Computed values

Task: estimate the r²SCAN with HSE06 band edges result for an iron substitutional on antimony in PdLaSbO6 (P312) (chemical potentials set by the host's decomposition products).
Answer: formation energy at the VBM for charge state +1 -0.16 eV, formation energy at the VBM for charge state 0 0.78 eV, formation energy at the VBM for charge state -1 3.19 eV, formation energy at the VBM for charge state -2 5.91 eV and formation energy at the VBM for charge state -3 10.02 eV

Task: estimate the r²SCAN with HSE06 band edges result for Mo on V's site in Mg2V2O7 (P-1) (site 2i at 0.46 0.15 0.36, in the growth that favours it most) (remark: further charges may be stable).
Answer: formation energy at the VBM for charge state +1 -2.71 eV and formation energy at the VBM for charge state 0 0.56 eV

Q: What does r²SCAN with HSE06 band edges give for Ti on Zn's site in wurtzite ZnO (P63mc) (in the growth that favours it most) (remark: further charges may be stable)?
A: The formation energy at the VBM for charge state +1 is -1.79 eV and the formation energy at the VBM for charge state 0 is 0.71 eV.

Q: What does r²SCAN with HSE06 band edges give for an aluminum substitutional on tin in inverse spinel zinc orthostannate (Imma) (under the most favorable growth conditions for the defect) (remark: further charges may be stable)?
A: The formation energy at the VBM for charge state 0 is 1.88 eV.